the reaction CH3N* → CH3* + N* on Al-terminated Al3Ta(110) by harmonic transition-state theory on optB88-vdW//rev-vdW-DF2 (remark: the same calculation in rev-vdW-DF2 missed its lab check on barriers) → log10(kf/s⁻¹) at 200 °C -6.9, log10(kf/s⁻¹) at 300 °C -3.3, log10(kf/s⁻¹) at 400 °C -0.7, log10 of the reverse rate constant in s⁻¹ at 300 °C, per site at unit coverages -3.2
O-terminated TiN(111) (1 ML of O on the sites of the next N layer, with H on one third of the O atoms), surface Ti atom (bonded to 3 O, and to O of the adsorbate; 0.6 Å above the adsorbate-free surface's top heavy atom) beside intact adsorbed OH, adsorbed at an areal density of 1.08/nm² by PBEsol ΔSCF on r2SCAN+rVV10 geometries (remark: its lab check passed, but had no case like this; an idealized termination; its calibration, in a metal, may not carry over; at best metastable, as a reacted form is lower; a bond of the surface opens) → Ti 2p3/2 core-level binding energy relative to EF (calibrated against one experimental peak) 455.89 eV
amorphous 5:1:6 indium-gallium-zinc oxide, In atom (bonded to 5 O at 2.03 to 2.24 Å), defect-free, melt-quenched sample 4 by LAK on r2SCAN geometries (remark: such values missed their lab check, which had only other elements; a learned potential made the glass) → ¹¹⁵In nuclear quadrupole coupling constant (C_Q) 191 MHz
SiO2 on Si(110), Si atom (bonded to 1 H at 1.52 Å, 1 O at 1.72 Å and 3 Si at 2.36 to 2.43 Å; bonded to the added H; 0.5 Å into the Si from the interface) at interstitial H (charge -1; 0.1 Å into the Si from the interface) in a stack by r2SCAN ΔSCF on HSE06 geometries (remark: atoms' shifts narrowly missed their lab check; one small model of the interface; the frozen core made Si's shifts 12% too large in test molecules) → Si 2p core-level shift (CLS) referenced to the same atom in the defect-free cell -0.92 eV
beta-Si3N4 (P63/m), interstitial Ti, net spin 1 μB at charge -1 and 0 μB at charge -2 by HISS (remark: one charge is never the lowest (negative U); a lower electronic state was found; such values missed their lab check) → vertical defect-to-conduction-band transition energy, initial charge -2 2.38 eV, vertical photoluminescence energy for hole capture at charge -2 4.24 eV
5-layer stack of BN in Ab Bc Cb Ba Ab stacking, bottom-up stacking notation, uppercase anions by r2SCAN+rVV10 (remark: not checked against measurements) → binding energy per interface between layers 21.43 meV/Å^2, electrostatic potential offset between vacuum plateaus (top minus bottom) 245.4 mV, 2D sheet polarization normal to the plane (positive toward the top) 2.173 pC/m
Ge (Fd-3m), interstitial H at the perfect screw dislocation, Burgers vector 1/2⟨110⟩, line along ⟨110⟩, core structure: glide set, reconstructed with a double period, one defect per 16.1 Å of line by DFT-r2SCAN (remark: this method missed its lab check in Si) → binding energy to the dislocation (positive = attractive) at a Fermi level 0.05 eV above the VBM 0.78 eV, binding energy to the dislocation (positive = attractive) at a Fermi level 0.15 eV above the VBM 0.85 eV
thermal atomic layer deposition of ruthenium on Ru(0001) with RuCp(CO)2Me as the precursor and O2 as the co-reactant, doses: 10 Pa for 2 s then 100 Pa for 10 s, with 5 s purges by a mean-field microkinetic model on optB88-vdW//rev-vdW-DF2 (worse than guessing on published processes) (remark: this model missed its lab check; the model has no sink for the precursor's carbon, so any that stays limits growth; near this end, the cycles swing, perhaps falsely, and their mean is taken) → ALD window lower temperature limit, 50–400 °C scan 225 °C